* BaLaZn4 [P6/mmm]: AM05 formation energy from the elements -0.26 eV per atom
* Al4CS2O2 [Cmc21]: LDA formation energy from the elements -1.60 eV per atom
* Pb2HgO2I2 [C2/m]: r2SCAN+rVV10 formation energy from the elements -1.03 eV per atom
* Ta5MoCN5 [P3m1]: HSE06 formation energy from the elements -0.96 eV per atom
* MgMnP [P4/nmm]: SOGGA formation energy from the elements -0.56 eV per atom
* potassium hexafluorotitanate(IV) (K2TiF6) [Fm-3m]: LDA formation energy from the elements -3.44 eV per atom
* BiSbS2F2 [Pmn21]: LDA formation energy from the elements -1.28 eV per atom
* ZrMo2N3 [R32]: r2SCAN formation energy from the elements -0.82 eV per atom
* Ba2YAsO6 [Fm-3m]: LDA (remark: doubtful: it includes the strain energy of another functional's geometry) formation energy from the elements -2.96 eV per atom
* ThCr2Si2-type BaRu2As2: rSCAN formation energy from the elements -0.80 eV per atom
* NbV3Ni8 [Immm]: PBEsol (remark: doubtful: it relaxed to a cell whose proportions differ from the given one's by over 8%) formation energy from the elements -0.22 eV per atom
* SrPbO2 [Pmmn]: PBEsol formation energy from the elements -1.86 eV per atom
* TaWSiC3 [P3m1]: r2SCAN formation energy from the elements 0.13 eV per atom
* RuIr [P-6m2]: HSE06 (remark: doubtful: it includes the strain energy of another functional's geometry) formation energy from the elements -0.01 eV per atom
* scandium sesquitelluride (Sc2Te3) [R-3c]: PET-OMAD-S (machine-learned potential) formation energy from the elements -1.19 eV per atom
* ZnCd2Se3 [P3m1]: PET-OMat-S+D3(BJ) (machine-learned potential) formation energy from the elements -0.56 eV per atom